{"formula": "Te in a 3 µm thick Si layer doped to 6 × 10¹⁴ cm⁻³", "xc": "VASP (PBE, one k-point)", "last level's depth under the conduction edge [eV]": 0.382, "log10 of the dark current [A/cm²]": -16.5}